DFT results

rVV10 gives ordered ZrFe4Si1.5Ge0.5 (Amm2) (remark: doubtful: it includes the strain energy of another functional's geometry) an E_form of -0.37 eV per atom.